First-principles data

According to DFT-PBEsol, Nb3Mo3Al2C4 [P3m1] has a density of 7.271 g/cm³, a mean distance to the nearest neighbour of 2.255 Å, a lattice constant a of 3.058 Å, a lattice constant c of 18.85 Å and a mean distance from the Nb site to its 3 nearest neighbours of 2.143 Å.

According to DFT-HSE06, Sn5S2Se3 [R-3m] has a formation energy of -0.37 eV per atom.